According to r²SCAN-D4/SMD//B3LYP-D4, the splitting of the silicon–hydrogen bond of SiH(GeH₃)F–H (a cluster mimicking SiGe) by the OH⁻ anion in water (3 extra explicit H2O, [etchant] = 1 M, associative pathway) (remark: this method missed its lab check; the change with temperature is unreliable; rough, as its top isn't a saddle) has a decadic logarithm of the Eyring–Polanyi rate per bond in s⁻¹ at 80 °C with etchant at 1 mol dm⁻³ of 6.8.
At the PBE0-D3(BJ)/SMD//B3LYP-D4 level, the aqueous cleavage of the Sb-O bond of Sb(OH)2-OSb(OH)2 (a cluster model of the native oxide of a III-V compound of Sb) by HCl (extra explicit H2O: 3, etchant: 1 mol/L, preassociated, mechanism: associative) (remark: this method missed its lab check; the change with temperature is unreliable) shows a log10 of the per-bond transition state theory rate in s⁻¹ at 80 °C with 1 M preformed etchant complex of 9.4.
At the PBE0-D3(BJ)/SMD//B3LYP-D4 level, NH₂O⁻-mediated Si–N bond breaking in the Si(NHSiH₃)₃-NH₂ cluster model of silicon nitride in water (3 extra explicit H2O, [etchant] = 1 M, associative pathway) (remark: this method missed its lab check; the change with temperature is unreliable; a lower path may exist; ωB97M-V's Si-N barriers are far below those from measured etch rates) shows a decadic logarithm of the Eyring–Polanyi rate per bond in s⁻¹ at 80 °C with etchant at 1 mol dm⁻³ of 0.2.
According to r²SCAN-D4/SMD//B3LYP-D4, the wet-etch step in which aqueous H₃O⁺ hydrolyzes the Si-C bond of a Si(CH₂SiH₃)F₂-CH₂SiH₃ cluster representing SiC or SiCO (3 additional explicit water molecules, 1 M etchant, direct pathway without adduct formation) (remark: this method missed its lab check; the change with temperature is unreliable; probably too high, as the hydronium must stay beside the bond) has a decadic logarithm of the Eyring–Polanyi rate per bond in s⁻¹ at 80 °C with etchant at 1 mol dm⁻³ of -16.9 and a decadic logarithm of the Eyring–Polanyi rate per bond in s⁻¹ at 160 °C with etchant at 1 mol dm⁻³ of -12.9.
According to r²SCAN-D4/SMD//B3LYP-D4, the reaction Si(OH)F₂-SiH₃ + OH⁻ (Si-Si cleavage, aqueous, Si cluster model) (3 extra explicit H2O, [etchant] = 1 M, associative pathway) (remark: this method missed its lab check; the change with temperature is unreliable) has a decadic logarithm of the Eyring–Polanyi rate per bond in s⁻¹ at 80 °C with etchant at 1 mol dm⁻³ of 5.6.
At the PBE0-D3(BJ)/SMD//B3LYP-D4 level, Si–Si bond scission in Si(SiH₃)₂(OH)-SiH₃ (Si cluster model) by aqueous F⁻ in the presence of NH₄⁺ (extra explicit H2O: 3, etchant: 1 mol/L, preassociated, mechanism: associative) (remark: this method missed its lab check; the change with temperature is unreliable) shows a log10 of the per-bond transition state theory rate in s⁻¹ at 80 °C with 1 M preformed etchant complex of 1.1.
At the ωB97M-V/C-PCM//B3LYP-D4 level, the oxidation of the Si-Si bond in the silicon cluster model SiH₂(SiH₃)-SiH₃ by aqueous H₂O₂/HF (one-step oxidation mechanism, with 3 additional explicit waters, etchant as a preformed complex at 1 M) (remark: this method missed its lab check; the change with temperature is unreliable) shows a log10 of the per-bond transition state theory rate in s⁻¹ at 80 °C with 1 M preformed etchant complex of -8.7.
At the PBE0-D3(BJ)/SMD//B3LYP-D4 level, the cleavage of the Sn-O bond in Sn(OH)₃-OSi(OH)₃ (a model cluster for Sn silicate) by aqueous HF (extra explicit waters: 3, etchant: 1 M, path: new group binds to the metal first) (remark: this method missed its lab check; the change with temperature is unreliable; the metal has fewer neighbors than in many solids, so may react far more easily than its film; the metal may hold too few waters; ωB97M-V's barriers on metals are below measured ones; forms with a further bridge, which can be much lower, were left out) shows a decadic logarithm of the Eyring–Polanyi rate per bond in s⁻¹ at 80 °C with etchant at 1 mol dm⁻³ of 6.4.
At the LC-ωPBE-D3(BJ)/SMD//B3LYP-D4 level, the aqueous cleavage of the Si-F bond of Si(SiH3)3-F (a cluster model of silicon after a halogen's etch) by OH⁻ (3 further explicit waters, etchant at 1 mol/L, associative path) (remark: this method missed its lab check; the change with temperature is unreliable; rough, as its top isn't a saddle) shows a decadic logarithm of the Eyring–Polanyi rate per bond in s⁻¹ at 80 °C with etchant at 1 mol dm⁻³ of 8.0.
According to r²SCAN-D4/SMD//B3LYP-D4, the aqueous cleavage of the Si-O bond of Si(OH)2F-OSiH3 (a cluster model of SiO2) by water (helped by NH4⁺) (3 extra explicit H2O, [etchant] = 1 M, associative pathway) (remark: this method missed its lab check; the change with temperature is unreliable) has a decadic logarithm of the Eyring–Polanyi rate per bond in s⁻¹ at 80 °C with etchant at 1 mol dm⁻³ of 3.1.
At the LC-ωPBE-D3(BJ)/SMD//B3LYP-D4 level, the aqueous etch step in which F⁻ breaks the Ge-O bond of GeH₃-OH (3 extra explicit H2O, [etchant] = 1 M, associative pathway) (remark: this method missed its lab check; the change with temperature is unreliable; rough, as its top isn't a saddle) shows a decadic logarithm of the Eyring–Polanyi rate per bond in s⁻¹ at 80 °C with etchant at 1 mol dm⁻³ of -1.4.
At the ωB97M-V/C-PCM//B3LYP-D4 level, H₃PO₄-induced splitting of Al(OH)F(H₂O)-OAl(OH)₂(H₂O) (Al₂O₃ model cluster) at its Al–O bond under aqueous conditions (extra explicit waters: 3, etchant: 1 M, path: new group binds to the metal first) (remark: this method missed its lab check; the change with temperature is unreliable; the metal has fewer neighbors than in many solids, so may react far more easily than its film; the metal may hold too few waters; ωB97M-V's barriers on metals are below measured ones; forms with a further bridge, which can be much lower, were left out) shows a decadic logarithm of the Eyring–Polanyi rate per bond in s⁻¹ at 80 °C with etchant at 1 mol dm⁻³ of 6.2 and a decadic logarithm of the Eyring–Polanyi rate per bond in s⁻¹ at 160 °C with etchant at 1 mol dm⁻³ of 7.6.
According to PBE0-D3(BJ)/SMD//B3LYP-D4, the aqueous cleavage of the Si-O bond of Si(OSiH3)F2-OSiH3 (a cluster model of SiO2) by water (helped by NH4⁺) (3 extra explicit H2O, [etchant] = 1 M, associative pathway) (remark: this method missed its lab check; the change with temperature is unreliable) has a decadic logarithm of the Eyring–Polanyi rate per bond in s⁻¹ at 80 °C with etchant at 1 mol dm⁻³ of 2.5.
According to LC-ωPBE-D3(BJ)/SMD//B3LYP-D4, the rupture of the Si–N linkage of Si(OH)₃-N(SiH₃)₂, a molecular model of silicon nitride, by HF together with HCl in aqueous medium (extra explicit H2O: 3, etchant: 1 mol/L, preassociated, mechanism: associative) (remark: this method missed its lab check; the change with temperature is unreliable; ωB97M-V's Si-N barriers are far below those from measured etch rates) has a log10 of the per-bond transition state theory rate in s⁻¹ at 80 °C with 1 M preformed etchant complex of 2.9.
At the ωB97M-V/C-PCM//B3LYP-D4 level, the aqueous cleavage of the Ga-O bond of Ga(OH)2(H2O)-OGa(OH)2(H2O) (a cluster model of Ga2O3) by HF2⁻ (3 further explicit waters, etchant at 1 mol/L, a path on which the metal first binds the new group) (remark: this method missed its lab check; the change with temperature is unreliable; rough, as its top isn't a saddle; the metal has fewer neighbors than in many solids, so may react far more easily than its film; the metal may hold too few waters; ωB97M-V's barriers on metals are below measured ones; forms with a further bridge, which can be much lower, were left out) shows a decadic logarithm of the Eyring–Polanyi rate per bond in s⁻¹ at 80 °C with etchant at 1 mol dm⁻³ of 9.2.
At the LC-ωPBE-D3(BJ)/SMD//B3LYP-D4 level, the aqueous oxidation of the Si-Si bond of SiH2(OH)-SiH(SiH3)2 (a cluster model of silicon) by H2O2 (3 further explicit waters, etchant at 1 mol/L, multistep oxidation) (remark: this method missed its lab check; the change with temperature is unreliable) shows a decadic logarithm of the Eyring–Polanyi rate per bond in s⁻¹ at 80 °C with etchant at 1 mol dm⁻³ of -5.5.
At the ωB97M-V/C-PCM//B3LYP-D4 level, the aqueous cleavage of the Si-O bond of Si(C2H5)(OH)2-OSiH3 (a cluster model of a low-k film or a silane's monolayer) by F⁻ (3 extra explicit H2O, [etchant] = 1 M, associative pathway) (remark: this method missed its lab check; the change with temperature is unreliable) shows a decadic logarithm of the Eyring–Polanyi rate per bond in s⁻¹ at 80 °C with etchant at 1 mol dm⁻³ of 1.5.
At the PBE0-D3(BJ)/SMD//B3LYP-D4 level, the aqueous cleavage of the Si-N bond of Si(NH2)2(OH)-N(SiH3)2 (a cluster model of silicon nitride) by water (3 further explicit waters, in pure water, associative path) (remark: this method missed its lab check; the change with temperature is unreliable; probably overstates the barrier, as another protonated group would leave first; ωB97M-V's Si-N barriers are far below those from measured etch rates) shows a log10 of the per-bond transition state theory rate in s⁻¹ at 80 °C in pure H2O of 1.7 and a log10 of the per-bond transition state theory rate in s⁻¹ at 160 °C in pure H2O of 3.4.
According to r²SCAN-D4/SMD//B3LYP-D4, Si-Si bond scission (Si cluster model: Si(OH)₃-SiH₃, etchant: HF + CH3COOH, solvent: water) (extra explicit H2O: 3, etchant: 1 mol/L, preassociated, mechanism: associative) (remark: this method missed its lab check; the change with temperature is unreliable) has a log10 of the per-bond transition state theory rate in s⁻¹ at 80 °C with 1 M preformed etchant complex of 1.4.
At the PBE0-D3(BJ)/SMD//B3LYP-D4 level, H₃PO₄-mediated aqueous Si–O bond hydrolysis in the Si(NH₂)₂(OH)-OSiH₃ cluster model of SiO_xN_y (3 extra explicit H2O, [etchant] = 1 M, associative pathway) (remark: this method missed its lab check; the change with temperature is unreliable; probably overstates the barrier, as another protonated group would leave first) shows a decadic logarithm of the Eyring–Polanyi rate per bond in s⁻¹ at 80 °C with etchant at 1 mol dm⁻³ of 4.2 and a decadic logarithm of the Eyring–Polanyi rate per bond in s⁻¹ at 160 °C with etchant at 1 mol dm⁻³ of 5.5.
At the PBE0-D3(BJ)/SMD//B3LYP-D4 level, Si–H oxidation in SiH₂(SiH₃)–H (Si cluster model) by H₂O₂(aq) (single-step oxidation in 1 M etchant, 3 extra water molecules treated explicitly) (remark: this method missed its lab check; the change with temperature is unreliable) shows a decadic logarithm of the Eyring–Polanyi rate per bond in s⁻¹ at 80 °C with etchant at 1 mol dm⁻³ of -8.0.
At the r²SCAN-D4/SMD//B3LYP-D4 level, the wet-etch step in which aqueous OH⁻ breaks the Ga-P bond of the GaP cluster model Ga(OH)₂(H₂O)-PH₂ (microsolvated by 4 additional H2O, c(etchant) = 1 mol/L, bond hydrolysis) (remark: this method missed its lab check; the change with temperature is unreliable; the vibrations don't confirm a saddle; the metal has fewer neighbors than in many solids, so may react far more easily than its film; the metal may hold too few waters; ωB97M-V's barriers on metals are below measured ones) shows a decadic logarithm of the Eyring–Polanyi rate per bond in s⁻¹ at 80 °C with etchant at 1 mol dm⁻³ of -0.4.
At the LC-ωPBE-D3(BJ)/SMD//B3LYP-D4 level, the aqueous cleavage of the Si-Si bond of SiH(OH)-SiH2 in the ring SiH(OH)(SiH2)3 (a cluster model of amorphous silicon) by OH⁻ (3 further explicit waters, etchant at 1 mol/L, associative path) (remark: this method missed its lab check; the change with temperature is unreliable) shows a decadic logarithm of the Eyring–Polanyi rate per bond in s⁻¹ at 80 °C with etchant at 1 mol dm⁻³ of 5.0.
At the r²SCAN-D4/SMD//B3LYP-D4 level, the aqueous cleavage of the Si-N bond of Si(NH2)F2-NH2 (a cluster model of silicon nitride) by acid hydrolysis with H3O⁺ (3 further explicit waters, etchant at 1 mol/L, associative path) (remark: this method missed its lab check; the change with temperature is unreliable; another path, with a much lower barrier, may be taken instead; ωB97M-V's Si-N barriers are far below those from measured etch rates) shows a decadic logarithm of the Eyring–Polanyi rate per bond in s⁻¹ at 80 °C with etchant at 1 mol dm⁻³ of 4.5 and a decadic logarithm of the Eyring–Polanyi rate per bond in s⁻¹ at 160 °C with etchant at 1 mol dm⁻³ of 6.2.